At the DFT-r2SCAN level, ThRhAl (P-62m) shows an ε_2 at 0.5 eV excluding the intraband (Drude) term of 88, an ε_2 at 0.75 eV excluding the intraband (Drude) term of 53, an ε_2 at 1 eV excluding the intraband (Drude) term of 37, an ε_2 at 1.25 eV excluding the intraband (Drude) term of 30, an ε_2 at 1.5 eV excluding the intraband (Drude) term of 30 and an ε_2 at 2 eV excluding the intraband (Drude) term of 18.
At the DFT-r2SCAN level, Cu₂RhY₂ (C2/m, #12) shows an ε_2 at 3 eV excluding the intraband (Drude) term of 12 and an ε_2 at 5 eV excluding the intraband (Drude) term of 5.7.
According to DFT-r2SCAN, Ir₄La₂GeAs₃ (P-4m2, #115) has an ε_2 at 3 eV excluding the intraband (Drude) term of 13 and an ε_2 at 5 eV excluding the intraband (Drude) term of 10.
According to r²SCAN+rVV10, YB (Cmcm, #63) has an ε_2 at 0.5 eV excluding the intraband (Drude) term of 27, an ε_2 at 0.75 eV excluding the intraband (Drude) term of 19, an ε_2 at 1 eV excluding the intraband (Drude) term of 15, an ε_2 at 1.25 eV excluding the intraband (Drude) term of 19, an ε_2 at 1.5 eV excluding the intraband (Drude) term of 15 and an ε_2 at 2 eV excluding the intraband (Drude) term of 10.
According to DFT-r2SCAN, Pt₈Ca₃Sr (R3m, #160) has an ε_2 at 3 eV excluding the intraband (Drude) term of 11 and an ε_2 at 5 eV excluding the intraband (Drude) term of 5.4.
According to DFT-r2SCAN, In₂ZrHf (Cmmm, #65) has an ε_2 at 0.5 eV excluding the intraband (Drude) term of 24, an ε_2 at 0.75 eV excluding the intraband (Drude) term of 17, an ε_2 at 1 eV excluding the intraband (Drude) term of 12, an ε_2 at 1.25 eV excluding the intraband (Drude) term of 16, an ε_2 at 1.5 eV excluding the intraband (Drude) term of 19 and an ε_2 at 2 eV excluding the intraband (Drude) term of 17.
At the DFT-r2SCAN level, Y₆GeAs₅ (C2/m, #12) shows an ε_2 at 3 eV excluding the intraband (Drude) term of 7.8 and an ε_2 at 5 eV excluding the intraband (Drude) term of 9.2.
According to DFT-r2SCAN, Au₁₂Ag₅Ba₂ (R-3m, #166) has an ε_2 at 3 eV excluding the intraband (Drude) term of 6.1 and an ε_2 at 5 eV excluding the intraband (Drude) term of 5.3.